[HSE06] CsCrF₃ (space group I4/mcm): FM-state bandgap (HSE06) = 3.70 eV